pristine Rh(111), surface Rh atom (bonded to 9 Rh, and to C of the adsorbate; 0.1 Å above the adsorbate-free surface's top heavy atom) beside intact adsorbed acetone, surface concentration Γ = 1.01 nm⁻² by r²SCAN on r²SCAN+rVV10 geometries -> Bader charge of Rh (ground state) 0.05 e, Bader charge of Rh (with the core hole, counting its charge) -0.08 e